crystal  symmetry  system  method  remark  result
B1 magnesium selenide  -  Si replacing Mg (Si_Mg), 1 out of 27  DFT-r2SCAN  -  energy of substitution 3.5 eV
Nb2Mo3S7Se3  -  neutral Nb on the Se site (Nb_Se) (site 2 of 3) in a sheet, 30-site supercell  DFT-r2SCAN  -  out-of-plane distance between the outermost atoms 3.428 Å; average outward movement of the atoms coordinating the defect site 0.096 Å; maximum host-atom displacement Δr_max 0.253 Å
SrRu2GeAs  I4mm, tetragonal  -  rev-vdW-DF2  -  DOS within ~0.4 eV of E_F 0.501 states/eV per atom
SrBeSbH  P3m1, trigonal  -  PET-OMat-S (machine-learned potential)  -  mean atomic volume 19 Å³ per atom
La4Te2SeS  P2/m, monoclinic  Cl replacing Se (Cl_Se), 1 out of 4  DFT-HSE06  doubtful: the average over energy may be far from the value at the Fermi level itself, and can even change the other way  DOS within ~0.4 eV of E_F 0.395 states/eV per atom
Ni5Zn4In  P4/mmm, tetragonal  neutral Ni vacancy (V_Ni) (site 3 of 3), 40-site supercell, all Δμ = 0 relative to the elemental phases  DFT-r2SCAN  -  E_f 0.4 eV
AgAl7  P4/mmm, tetragonal  neutral Al self-interstitial (Al_i), in the aluminum-rich limit, using a cell of 32 atoms  r²SCAN-L  doubtful: it includes the strain energy of another functional's geometry  E_f 2.4 eV
Fe4Pt5Ni4  I4/m, tetragonal  -  DFT-r2SCAN  -  net magnetic moment μ 1.4 μ_B/atom
Y2IrNi  P21/m, monoclinic  -  PET-OMat-S (machine-learned potential)  -  mean atomic volume 21 Å³ per atom
Ti2AgCu3  P3m1, trigonal  (11-20)-oriented surface, film 5.4 angstroms in thickness  DFT-PBEsol  -  surface energy σ 1.6 J m-2
Zn4SeTe3  Pmm2  neutral Te vacancy (site 1 of 2), 32-atom cell  DD-RSH-CAM  -  calculated width of the largest electronic gap close to E_F 2.302 eV; calculated E_gap (HOMO-LUMO) 2.302 eV
HfTa5Mo6  Immm, orthorhombic  -  HSEsol  -  DOS within ~0.4 eV of E_F 0.780 states/eV per atom
CaZrIr2  P4/mmm  (110) surface, 11.4 Å film  DFT-r2SCAN  -  E_vac − E_F 3.7 eV
SrCa2N2  P-3m1, trigonal  -  DFT-PBEsol  -  bulk elastic modulus 69 GPa
YInSe3  P21/m  -  DFT-PBEsol  -  transverse wave speed c_T in a polycrystalline solid 1.394 km/s; elastic Debye temperature θ_D 151.0 K
FrK2NbO4  I-42m, tetragonal  (100)-oriented surface, film 6.5 angstroms in thickness  DFT-PBEsol  -  electron affinity 2.1 eV
Cd2Zn4S3Se3  Pmm2, orthorhombic  Bi replacing Se (Bi_Se) (site 2 of 3), 1 out of 6  DFT-HSE06  doubtful: the cell isn't fully relaxed  energy of substitution 3.1 eV
Ca6Ir6AlGa2  Immm, orthorhombic  -  PET-OMat-S (machine-learned potential)  -  isotropic shear modulus μ (Hill approximation) 38.37 GPa; Hill-averaged Young's modulus 100.8 GPa; max. Γ phonon freq. (computed cell) 359.6 1/cm; energy of mixing ΔE_mix (reference states: Ca2Ir2Ga and Ca2Ir2Al, both in space group Immm) -0.299 meV/atom; ν (Hill average) 0.313; longitudinal wave speed c_L in a polycrystal 4.123 km/s
HfTaS3Se  Pm, monoclinic  -  r²SCAN+D3(BJ)  -  formation energy -1.5 eV per atom
B2 CoGa  Pm-3m  -  vdW-DF-cx  -  DOS within ~0.4 eV of E_F 0.628 states/eV per atom
dihafnium sulfide  P63/mmc, hexagonal  Mg replacing Hf (Mg_Hf), 1 out of 16  DFT-HSE06  -  DOS within ~0.4 eV of E_F 0.220 states/eV per atom
Cs2AgAuCl2Br4  I4/mmm, tetragonal  I replacing Cl (I_Cl), 1 out of 8  vdW-DF-cx  -  calculated width of the largest electronic gap close to E_F 1.222 eV; calculated E_gap (HOMO-LUMO) 0.591 eV
Hf4Ru  P-1, triclinic  -  PET-MAD-S 1.6 (machine-learned potential)  -  mean atomic volume 20 Å³ per atom
Ta5W2  R-3m, rhombohedral  -  PET-OMAD-S (machine-learned potential)  without LO-TO splitting  highest Γ-point phonon frequency 179 1/cm